Ti5Ga2N3(0001) slab (#166) by RPBE -> RPBE adsorption energy of OH -2.268 eV